When Mn incorporated on the Al sublattice in AlN (charge -1, spin 5/2, about C3v symmetry, nucleus: Al with 4 N at 1.84 to 1.91 Å, 3.12 Å from the atom with the most spin, mean of 6 alike) is calculated with PBEsol on HSE06 geometries, the ²⁷Al quadrupolar coupling constant is -4.33 MHz and the spin-up minus spin-down electron count in the atom's Voronoi cell is 0.017 electrons. We ran r²SCAN on HSE06 geometries on a La–La defect pair (La_Al–La_Al) in corundum (Al2O3) (charge +1, spin 1/2, about C1 symmetry, nucleus: Al with 6 O at 1.81 to 1.97 Å, 1.97 Å from the atom with the most spin) (remark: the sign means little, as η is near 1) and found that its ²⁷Al quadrupolar coupling constant is -5.38 MHz.